DD-RSH-CAM gives interstitial Si in CuAu-ordered GaAlAs2 in P-4m2 (an ordered alloy) (remark: the guest may have taken a host atom's site) a nearest-neighbour Si–As distance, charge state +4 of 2.37 angstrom.